We ran TM on Co2GaGe (Fm-3m) (+1.5% biaxial strain in the (001) plane) and found that its net moment is 0.33 μB/atom.